Computed values

Calculations on the antiphase boundary with (110) as its boundary plane in boron arsenide (BAs) (F-43m) (after in-plane translation away from the ideal configuration, under 2% in-plane biaxial compression, one fault every 30 Å) with DFT (r2SCAN) (remark: not checked against measurements) yield a calculated band gap narrowing of 0.088 eV, a valence band edge relative to the perfect crystal's of 0.032 eV and a conduction band edge relative to the perfect crystal's of -0.056 eV.
With HSE06 on r²SCAN geometries, we obtain for the inversion domain boundary of Holt's type on (10-10) in GaP (P63mc) (after sliding sideways from the ideal structure, repeated every 30 Å) (remark: not checked against measurements) a calculated band gap narrowing of 0.424 eV, a valence band edge relative to the perfect crystal's of 0.285 eV, a conduction band edge relative to the perfect crystal's of -0.139 eV and a calculated band gap without the fault of 2.176 eV.
Calculations on the (111) coherent twin boundary in indium arsenide (InAs) (F-43m) (rotational twin, εxx = εyy = +2% (x, y in the twin plane), one twin every 35 Å) with DFT (r2SCAN) (remark: not checked against measurements) yield a calculated band gap narrowing of 0.164 eV, a valence band edge relative to the perfect crystal's of 0.157 eV and a conduction band edge relative to the perfect crystal's of -0.007 eV.
Calculations on the (0001) stacking fault (3,3) in silicon carbide (SiC) (P63mc) (4H stacking, Zhdanov indices ordered towards the Si face, with a fault periodicity of 55 Å) with DFT (r2SCAN) (remark: not checked against measurements) yield a calculated band gap narrowing of 0.239 eV, a valence band edge relative to the perfect crystal's of 0.013 eV and a conduction band edge relative to the perfect crystal's of -0.226 eV.
Calculations on the (0001) I1 intrinsic stacking fault in indium nitride (InN) (P63mc) (with a periodicity of 49 Å) with TASK on r²SCAN geometries (remark: not checked against measurements) yield a calculated band gap narrowing of 0.036 eV, a valence band edge relative to the perfect crystal's of 0.019 eV and a conduction band edge relative to the perfect crystal's of -0.017 eV.
Calculations on the IDB* inversion domain boundary on (10-10) in beryllium oxide (BeO) (P63mc) (3% compressive strain normal to the plane, including the work done against the constant normal stress, periodic repeat of 30 Å) with HSE06 on r²SCAN geometries (remark: not checked against measurements; a shift away from the gap comes only from the repetition) yield a calculated band gap narrowing of -0.001 eV, a valence band edge relative to the perfect crystal's of -0.006 eV and a conduction band edge relative to the perfect crystal's of -0.005 eV.
With TASK on r²SCAN geometries, we obtain for the (111) coherent twin boundary in zinc selenide (ZnSe) (F-43m) (rotational twin, periodic images 36 Å apart) (remark: not checked against measurements; a shift away from the gap comes only from the repetition) a calculated band gap narrowing of -0.005 eV, a valence band edge relative to the perfect crystal's of 0.003 eV and a conduction band edge relative to the perfect crystal's of 0.008 eV.
With DFT (r2SCAN), we obtain for the IDB* inversion domain boundary on (11-20) in gallium arsenide (GaAs) (P63mc) (with a periodicity of 30 Å) (remark: not checked against measurements; a shift away from the gap comes only from the repetition) a calculated band gap narrowing of -0.040 eV, a valence band edge relative to the perfect crystal's of -0.014 eV and a conduction band edge relative to the perfect crystal's of 0.026 eV.